| compound | space group | case | theory | ΔE_LDA vs. competing-phase mixture [meV per atom] |
|---|---|---|---|---|
| scandium cobalt iridium silicide (Sc6Co8Ir8Si7) | Fm-3m | compare: mixture | LDA against the same mixture relaxed again | 9 |
| Na2BeO2 | Ibam | compare: mixture | LDA against the same mixture relaxed again | -30 |
| YScFe2CoIr | Cm | compare: mixture | LDA against the same mixture relaxed again | -52 |
| bismuth tin oxide (Bi2SnO6) | P312 | compare: mixture | LDA against the same mixture relaxed again | 60 |